Crystal  System  Functional  Remark  Result
In-Ga-Zn oxide (amorphous, 2:3:1 metal atomic ratio)  In atom (neighbours O at 2.06, 2.14, 2.16, 2.18, 2.29 and 2.42 Å; nearest metal Ga at 3.08 Å; 3.84 Å from the defect) at an O vacancy holding one H (charge 0; as H on metal; the missing O was bonded to 2 In, 1 Ga and 1 Zn; nearest metals In at 2.0 Å, Zn at 2.2 Å, Ga at 2.4 Å, In at 2.9 Å and Ga at 3.5 Å)  DFT (r2SCAN)  a learned potential made the glass; it may ionize in a larger cell; this form is never the stable one in HSE06  N_s↑ − N_s↓ in the atom's PAW sphere 0.002 electrons; p-electron spin moment of the atom within its PAW sphere 0.003 electrons; d spin density integrated over the atom's PAW sphere 0.001 electrons
gallium zinc oxide (amorphous, 1 Ga per 5 Zn)  O atom (neighbours Zn at 1.96 Å (which has 3 O), Zn at 1.99 Å (4 O), Zn at 2.00 Å (4 O), Zn at 2.01 Å (4 O); 2.19 Å from the defect) at an O vacancy holding one H (charge 0; as H on metal; the missing O was bonded to 4 Zn; nearest metals Zn at 1.8 Å, Zn at 1.9 Å, Zn at 2.1 Å, Zn at 2.4 Å and Zn at 3.6 Å)  LAK on r²SCAN geometries  a learned potential made the glass; this form is never the stable one in HSE06  N_s↑ − N_s↓ in the atom's PAW sphere 0.008 electrons; p-electron spin moment of the atom within its PAW sphere 0.060 electrons